Calculated properties

Crystal, Case, Theory, Remark, Result
"H₂O on Si-precovered (15.6 nm⁻²), Si-terminated NiSi₂(111)", 1.15 nm² of surface per periodic cell, rev-vdW-DF2, this method missed its lab check on clean surfaces, adsorption energy (negative if bound) -0.18 eV
"adsorbed B₂H₆ on the hydroxylated (001) surface of monoclinic HfO₂, with 7.6 bridging OH groups per nm²", 0.95 intact molecules per nm², HSE06-D3//r2SCAN+rVV10, "not checked against measurements; at best metastable, as a reacted form is lower in r2SCAN+rVV10", adsorption energy (negative if bound) -0.45 eV
N₂ adsorption complex on clean Cu(100), 0.99 intact molecules per nm², vdW-DF2, the same calculation in r2SCAN+rVV10 missed its lab check, adsorption energy (negative if bound) -0.09 eV
SiH3N(CH3)2 adsorbed on Si-terminated CoSi2(111) precovered with 0.7 iPr-dad per nm², "1.49 nm² cell, iPr-dad: 1,4-diisopropyl-1,4-diazabutadiene", rev-vdW-DF2, this method missed its lab check on clean surfaces; it may split as it lands, adsorption energy (negative if bound) -0.94 eV
"OH adsorbed on hydroxylated α-Al2O3(0001), with 5.1 terminal OH and 5.1 bridging OH per nm²", "coverage 0.73 per nm², intact", r2SCAN+rVV10, "not checked against measurements; the gap nearly closes, so it's sensitive to the cell and method; at best metastable, as a reacted form is lower in r2SCAN+rVV10; a bond of the surface opens", adsorption energy (negative if bound) -1.33 eV
"EtOH adsorbed on Si(111), with one F on each top Si atom", 0.87 intact molecules per nm², RPBE-D3//r2SCAN+rVV10, not checked against measurements; an idealized termination, adsorption energy (negative if bound) -0.19 eV
Al(CH3CH(CH2)CH3)3 adsorbed on Al/Sc-terminated Al3Sc(111) precovered with 2.0 acac per nm², "2.03 nm² cell, acac: acetylacetonate", optB88-vdW//rev-vdW-DF2, the same calculation in rev-vdW-DF2 missed its lab check on clean surfaces, adsorption energy (negative if bound) -1.29 eV
CH3Cl adsorbed on Al-terminated Ni2Al3(10-11), -, optB88-vdW//rev-vdW-DF2, the same calculation in rev-vdW-DF2 missed its lab check, "adsorption energy (negative if bound) -0.48 eV; formation energy (against CH4(g), HCl(g) and H2(g)) 0.34 eV"
Ni(dmap)2 adsorbed on Ni/Si-terminated NiSi(010) (axes b < a < c), dmap: 1-dimethylamino-2-propoxide, RPBE//rev-vdW-DF2, "the same calculation in rev-vdW-DF2 missed its lab check; some starts fell apart, so it may be short-lived; may include a sideways shift of the top layer, which this method favours", "adsorption energy (negative if bound) -1.58 eV; formation energy (against Ni(s), CH4(g), H2O(g), NH3(g) and H2(g)) 11.00 eV"
atomic I adsorbed on Ru(0001) precovered with 1.3 hfac per nm², "1.59 nm² cell, hfac: hexafluoroacetylacetonate", RPBE//rev-vdW-DF2, the same calculation in rev-vdW-DF2 missed its lab check on clean surfaces, adsorption energy (negative if bound) -2.98 eV
O₂ on unpassivated NiO(100), 0.73 intact molecules per nm², rev-vdW-DF2//r2SCAN+rVV10, not checked against measurements; no Hubbard U, adsorption energy (negative if bound) -0.69 eV
CH₃CCH on the θ-CuAl₂(101) surface terminated by Al and Cu, -, r2SCAN+rVV10//rev-vdW-DF2, the same calculation in rev-vdW-DF2 missed its lab check, adsorption energy (negative if bound) -2.13 eV; formation energy (against CH4(g) and H2(g)) 3.18 eV
SiH2I2 adsorbed on Si-terminated tetragonal MoSi2(112) precovered with 4.0 N(CH3)2 per nm², 1.24 nm² cell, RPBE//rev-vdW-DF2, the same calculation in rev-vdW-DF2 missed its lab check on clean surfaces, adsorption energy (negative if bound) 0.22 eV; change in adsorption energy from the clean surface (positive if weaker) 0.04 eV
SiH4 adsorbed on Si-terminated PtSi(011) (axes b < a < c) precovered with 3.8 CH2CHCH2 per nm², 1.58 nm² of surface per periodic cell, r2SCAN+rVV10//rev-vdW-DF2, the same calculation in rev-vdW-DF2 missed its lab check on clean surfaces, adsorption energy (negative if bound) -0.28 eV; change in adsorption energy from the clean surface (positive if weaker) -0.04 eV
C2H4 adsorbed on bare In0.5Ga0.5As(110), "coverage 0.69 per nm², intact", HSE06-D3//r2SCAN+rVV10, the same calculation in r2SCAN+rVV10 missed its lab check; the alloy is an ordered stand-in, adsorption energy (negative if bound) -0.63 eV
AlH(CH₃)Cl adsorbed on the Al/Ru-terminated RuAl(110) surface, -, optB88-vdW//rev-vdW-DF2, the same calculation in rev-vdW-DF2 missed its lab check, "adsorption energy (negative if bound) -2.82 eV; formation energy (against Al(s), CH4(g), HCl(g) and H2(g)) -3.06 eV"
"SiMe3Cl adsorbed on AlN(10-10), with one F on each top Al and one H on each top N", 1.08 intact molecules per nm², ωB97M-V//r2SCAN+rVV10, not checked against measurements, adsorption energy (negative if bound) -0.64 eV
RuCp2 adsorbed on β-Si3N4(10-10) with 4.5 NH2 and 4.5 NH per nm², 0.76 intact molecules per nm², r2SCAN+rVV10, not checked against measurements, adsorption energy (negative if bound) -0.86 eV
"SiH(NMe2)3 adsorbed on 4H-SiC(0001), with one H on each top Si atom", 1.02 intact molecules per nm², HSE06-D3//r2SCAN+rVV10, not checked against measurements, adsorption energy (negative if bound) -0.65 eV
"CO adsorbed on bare C(100)-(2×1), symmetric-dimer reconstruction", 0.99 intact molecules per nm², rev-vdW-DF2//r2SCAN+rVV10, the same calculation in r2SCAN+rVV10 missed its lab check, adsorption energy (negative if bound) -1.35 eV
"pyridine adsorbed on bare Ge(111), with adatoms and rest atoms (2×2)", 0.60 intact molecules per nm², r2SCAN+rVV10, this method missed its lab check, adsorption energy (negative if bound) -0.80 eV
MoO₂I* on Mo(111), -, RPBE//rev-vdW-DF2, "the same calculation in rev-vdW-DF2 missed its lab check; a pose with a barely broken bond is lower; some starts fell apart, so it may be short-lived", "adsorption energy (negative if bound) -5.42 eV; formation energy (against Mo(s), HI(g), H2O(g) and H2(g)) -4.16 eV"
Ir(MeCp)(cod) adsorbed on Ir(111) precovered with 5.6 CO per nm², "1.61 nm² cell, cod: 1,5-cyclooctadiene", r2SCAN+rVV10//rev-vdW-DF2, the same calculation in rev-vdW-DF2 missed its lab check on clean surfaces, adsorption energy (negative if bound) -1.44 eV; change in adsorption energy from the clean surface (positive if weaker) 0.21 eV
WOCl₃_ad on the Si termination of tetragonal WSi₂(112) already bearing O adatoms at an areal density of 12.1 nm⁻², 1.24 nm² of surface per periodic cell, optB88-vdW//rev-vdW-DF2, "the same calculation in rev-vdW-DF2 missed its lab check on clean surfaces; the surface itself rearranges; the layer rearranges into a higher form than its reference, and a lower one may exist; an adsorbed state may be short-lived; may include a further rebuilding of the surface", adsorption energy (negative if bound) -0.53 eV; change in adsorption energy from the clean surface (positive if weaker) 2.51 eV
AlHMe2 adsorbed on bare monoclinic ZrO2(-111), 0.75 intact molecules per nm², rev-vdW-DF2//r2SCAN+rVV10, "not checked against measurements; counts from the monomer, though the vapour can be largely dimers", adsorption energy (negative if bound) -2.33 eV
TaCl₅ adsorption complex on clean Pd(111), 0.95 intact molecules per nm², vdW-DF2, the same calculation in r2SCAN+rVV10 missed its lab check, adsorption energy (negative if bound) -1.16 eV
CO adsorbed on bare Au(111), "coverage 0.86 per nm², intact", RPBE, the same calculation in r2SCAN+rVV10 missed its lab check; the real surface's reconstruction is left out, adsorption energy (negative if bound) -0.08 eV
AlI adsorbed on Al/Ir-terminated IrAl(110) precovered with 7.8 Cl per nm², 1.02 nm² cell, optB88-vdW//rev-vdW-DF2, "the same calculation in rev-vdW-DF2 missed its lab check on clean surfaces; the layer rearranges into a higher form than its reference, and a lower one may exist", adsorption energy (negative if bound) -3.15 eV; change in adsorption energy from the clean surface (positive if weaker) 0.18 eV
Ni(iPr-dad)2 adsorbed on Al/Ni-terminated NiAl(110) precovered with 0.6 iPr-dad per nm², "1.64 nm² cell, iPr-dad: 1,4-diisopropyl-1,4-diazabutadiene", optB88-vdW//rev-vdW-DF2, the same calculation in rev-vdW-DF2 missed its lab check on clean surfaces, adsorption energy (negative if bound) -1.54 eV; change in adsorption energy from the clean surface (positive if weaker) -0.15 eV
CF₂ adsorption complex on clean Ag(111), 0.87 intact molecules per nm², rev-vdW-DF2, the same calculation in r2SCAN+rVV10 missed its lab check, adsorption energy (negative if bound) -0.85 eV
AlH3(N(CH3)3) adsorbed on Al-terminated Al3Ti(110) precovered with 17.9 Ti per nm², 1.4 nm² of surface per periodic cell, r2SCAN+rVV10//rev-vdW-DF2, the same calculation in rev-vdW-DF2 missed its lab check on clean surfaces; may include the slab's own magnetism; the program warned about an electronic state; an adsorbed state may be short-lived; it may split as it lands, adsorption energy (negative if bound) -4.48 eV; change in adsorption energy from the clean surface (positive if weaker) -2.81 eV
TaCl5 adsorbed on bare GaN(10-10), "coverage 1.01 per nm², intact", RPBE-D3//r2SCAN+rVV10, "not checked against measurements; partly dissociated, with a bond stretched by over 18%", adsorption energy (negative if bound) -3.73 eV